Task: estimate the DFT-PBEsol result for CoPtPd2 in Pmmm.
Answer: bulk elastic modulus 227 GPa

Q: What does MACE-MPA-0 (machine-learned potential) give for ZrRhAu in I4mm?
A: The bulk elastic modulus is 138 GPa.

Q: What does DFT-PBEsol give for Lu₆O₃N₂ in C2/m?
A: The bulk elastic modulus is 154 GPa.

Q: What does DFT-PBEsol give for Hf₂NbNi₄Ge₄ in Immm?
A: The bulk elastic modulus is 184 GPa.

Task: estimate the PET-OMat-S (machine-learned potential) result for Au₅Pd in P4/mmm.
Answer: bulk elastic modulus 140 GPa

Q: What does DFT-r2SCAN give for Cs₂PtSb₂ in Cmcm?
A: The bulk elastic modulus is 16 GPa.

Task: estimate the DFT-r2SCAN result for Au₂Se in P-3m1.
Answer: bulk elastic modulus 107 GPa

Q: What does r2SCAN+D3(BJ) give for HfZr₂S₆ in P-31m (on the lattice of HfTi2S6)?
A: The bulk elastic modulus is 66 GPa.

Task: estimate the PET-MAD-S 1.6 (machine-learned potential) result for InBiS₂ in P2/c.
Answer: bulk elastic modulus 60 GPa

Q: What does DFT-HSE06 give for titanium monoantimonide in P2₁3?
A: The bulk elastic modulus is 119 GPa.

Task: estimate the DFT-PBEsol result for FeZn₇ in Fm-3m.
Answer: bulk elastic modulus 113 GPa

Q: What does MACE-MPA-0 (machine-learned potential) give for Ti₄MnCu₃ in P4/mmm?
A: The bulk elastic modulus is 124 GPa.

Q: What does r2SCAN+D3(BJ) give for CS2 in Cmce (at 4 GPa)?
A: The bulk elastic modulus is 28 GPa.

Task: estimate the DFT-PBEsol result for Mo₃Ru₂Cu₃ in R32.
Answer: bulk elastic modulus 232 GPa

Task: estimate the MACE-MPA-0 (machine-learned potential) result for cubic cesium tin chloride in Pm-3m.
Answer: bulk elastic modulus 22 GPa

Task: estimate the PET-OMat-S (machine-learned potential) result for Sn4Co2PdNi in Amm2.
Answer: bulk elastic modulus 96 GPa